1. Rh₂B₃ (P6₃/mmc): HSE06 hybrid DFT formation energy -0.22 eV per atom
2. NiAlSn (F-43m): mBEEF formation energy -0.43 eV per atom